Calculated properties

With HSEsol, we obtain for Ga3AlAs3Sb (No. 160) a computed E_g^dir of 0.634 eV.

Calculations on Ta4Al2CN (No. 164) with DFT-PBEsol yield a volume per atom of 14 Å³ per atom.

Calculations on ZnAl2GeN4 (No. 121) with optB88-vdW yield a computed widest gap in the density of states around E_F of 2.964 eV and a computed gap between the highest occupied and lowest unoccupied levels of 2.964 eV.

With PET-OMat-S+D3(BJ) (machine-learned potential), we obtain for a (10-10)-oriented wurtzite cadmium selenide surface (No. 186) (film 7.5 angstroms in thickness) a surface energy γ of 0.4 J/m2.

With DFT (r2SCAN), we obtain for a S-for-O substitution (S(O)) (4-fold site) in BaSiP2O8 (No. 12) (sublattice concentration 1/24) an energy of substitution of 3.5 eV.

With DFT-PBEsol, we obtain for a Cu-for-Mg substitution (Cu(Mg)) in MgZr2N3 (No. 62) (sublattice concentration 1/8) an energy of substitution of 3.1 eV.

Calculations on NiPt3Ag5 (Imm2) with SevenNet-l3i5 (machine-learned potential) yield a VRH shear modulus G of 30.55 GPa, an aggregate Young's modulus Y (VRH) of 84.90 GPa, a frequency of the highest optical mode at Γ in the computed cell of 168.4 cm^-1, a ΔE_mix vs. I4/mmm Ni4Ag5 and I4/mmm Pt4Ag5 of -30.86 meV per atom, a ν_VRH of 0.390 and a polycrystalline P-wave velocity of 3.577 km/s.

Calculations on half-Heusler TiCoAs (F-43m) with DFT (r2SCAN) yield a volume per atom of 14 Å³ per atom.

With DFT (r2SCAN), we obtain for Rh5CoAl4 (No. 123) a lowest ω_opt(Γ) (< 0 if imaginary) of 78.93 cm^-1.

With HLE16, we obtain for Mg25Mn2Se27 (No. 44) (two dopants in close proximity) a total spin moment m_s of the cell of 10 μB and a maximum site-projected spin moment of 4.579 μB.

With DFT (r2SCAN), we obtain for Ti4Mn2Rh4Au2Al3Ga (No. 42) a N(E) within ~0.4 eV of E_F of 0.372 states/eV per atom and a ΔE_mix vs. P-4m2 Ti2MnRh2AuGa2 and P-4m2 Ti2MnRh2AuAl2 of -0.530 meV per atom.

Calculations on Zr4Ru3Rh (No. 38) with r²SCAN+rVV10 (remark: doubtful: the cell and its end members may not have kept one structure) yield a ΔE_mix vs. Cmcm ZrRh and Cmcm ZrRu of 4.758 meV per atom.

With DFT-PBEsol, we obtain for a Ca-for-Cu substitution (Ca(Cu)) in Cu2Al3 (No. 164) (sublattice concentration 1/12) (remark: doubtful) an energy of substitution of 1.3 eV.

Calculations on VPd2NiGe2 (No. 11) with DFT-PBEsol yield a compression modulus of 176 GPa.

With optB88-vdW, we obtain for the neutral C interstitial (C(i)) in RuNi4 (No. 87) (30-atom simulation cell) (remark: doubtful: the average over energy may be far from the value at the Fermi level itself, and can even change the other way) a N(E) within ~0.4 eV of E_F of 1.497 states/eV per atom.

With hybrid DFT (HSE06), we obtain for a (110) film of RuCuZn2 (about 8 Å thick, with Pd for the outermost Cu) a work function of 4.7 eV.

With EAM (force field), we obtain for the (010) surface of NiCu5Al6 (Cmmm) (6.2 Å film) a surface energy γ of 1.2 J/m2.

Calculations on Zn3HgV4O14 (No. 5) with hybrid DFT (HSE06) yield an onset energy of strong light absorption (abs. coeff. 10/μm) of 3.872 eV, a spectral reflectance at 589 nm of 14.66 %, a 589 nm refractive index of 2.241, an absorption index k at 589 nm of 0.000, a 193 nm refractive index of 2.320 and an absorption index k at 193 nm of 1.160.

Calculations on a (001)-oriented Ca2PN3 surface (No. 64) (film 16.8 angstroms in thickness) with HISS yield a computed band gap of 4.0 eV.

Calculations on a (100)-oriented ordered NiGe0.25Si0.75 surface (No. 31) (film 8.3 angstroms in thickness) with DFT (LDA) yield a work function of 4.8 eV.

With r²SCAN+D3(BJ), we obtain for a S-for-As substitution (S(As)) in B4P2AsSb (No. 115) (sublattice concentration 1/8) (remark: doubtful) an energy of substitution of 1.1 eV.

Calculations on a (010)-oriented Ba2Au2Sn surface (No. 71) (film 12.8 angstroms in thickness) with BEEF-vdW yield a N(E) within ~0.2 eV of E_F of 0.391 states/eV per atom.

With rev-vdW-DF2, we obtain for a sheet of Lu2CAt2 (P-3m1) (1 layer) (remark: doubtful: it includes the strain energy of another functional's geometry) an enthalpy of formation of -0.9 eV/atom.

Calculations on a Mo-for-Ru substitution (Mo(Ru)) in WC-type ruthenium monoboride (sublattice concentration 1/18) with DFT (r2SCAN) yield a unit-cell parameter a of 2.858 Å, a c of 2.860 Å, a mean dopant–neighbour distance over the 6 closest atoms of 2.208 Å and a relative variation of the volume per atom of 0.606 %.